Calculated properties

r2SCAN, harmonic run on Cu₂ZnSnSe₂S₂ (space group Fmm2) finished: square root of the one-axis MSD of tin atoms at 298 K calculated with the r²SCAN functional = 0.0968 angstrom
r2SCAN, harmonic run on stannite Cu₂CdSnTe₄ finished: square root of the one-axis MSD of tin atoms at 298 K calculated with the r²SCAN functional = 0.1099 angstrom
r2SCAN+rVV10, harmonic run on 4H-SnS₂ (space group P6₃mc), element: Sn finished: square root of the one-axis MSD of tin atoms at 298 K calculated with the r²SCAN functional = 0.102 angstrom
r2SCAN, harmonic run on copper tin telluride (Cu₂SnTe₃) (space group Imm2) finished: square root of the one-axis MSD of tin atoms at 298 K calculated with the r²SCAN functional = 0.1112 angstrom